Computed values

Compound; Space group; System; Method; Result
TaNi6Zn; P4/mmm; -; HSE06 hybrid DFT; near-Fermi-level density of states (DOS, window half-width ≈ 0.4 eV) 0.485 states/eV per atom
TaWS2Te2; P-6m2; Sb replacing Te, on 1 of 8 sublattice sites; HSE06+D3(BJ); near-Fermi-level density of states (DOS, window half-width ≈ 0.4 eV) 0.396 states/eV per atom
MgRuFeP2; I-4m2; neutral antisite Fe on the Mg sublattice, 25-site supercell; DFT-LDA; "near-Fermi-level density of states (DOS, window half-width ≈ 0.4 eV) 0.609 states/eV per atom; spin polarization around the Fermi energy -10.74 %; total spin magnetic moment of the cell 3.841 μ_B; largest single-site spin moment (m_max) 3.113 μ_B"
ZrTa2Si2; P4/mbm; -; SCAN+rVV10; near-Fermi-level density of states (DOS, window half-width ≈ 0.4 eV) 0.299 states/eV per atom
Sc3Zn9Al2; C2/m; neutral Zn vacancy (5-fold site), 28-site supercell; r2SCAN meta-GGA; near-Fermi-level density of states (DOS, window half-width ≈ 0.4 eV) 0.474 states/eV per atom
A15 Mo3Sn; Pm-3n; Zr substituting for Mo, 1 in 24; SOGGA; near-Fermi-level density of states (DOS, window half-width ≈ 0.4 eV) 0.552 states/eV per atom
MgHfNi; P-62m; -; HSE06 hybrid DFT; near-Fermi-level density of states (DOS, window half-width ≈ 0.4 eV) 0.626 states/eV per atom
Ti3Co4Zn; C2/m; -; DFT (PBEsol); "near-Fermi-level density of states (DOS, window half-width ≈ 0.4 eV) 0.748 states/eV per atom; spin polarization around the Fermi energy 24.44 %; largest single-site spin moment (m_max) 0.610 μ_B"